Simulation summary

We ran r2SCAN+rVV10 on a lone Hf ad-atom on Os(0001) and found that its nearest-neighbour distance to Os at the preferred adsorption site is 2.55 Å, its adsorption height at the most stable site, measured from the clean surface's topmost atom is 1.98 Å, its q_Bader at the most stable adsorption site is 1.29 e, its adatom local spin magnetic moment, magnitude, by Hirshfeld analysis at the energetically most favourable site is 0.00 Bohr magnetons and its ΔE(hcp − fcc) is -0.361 eV.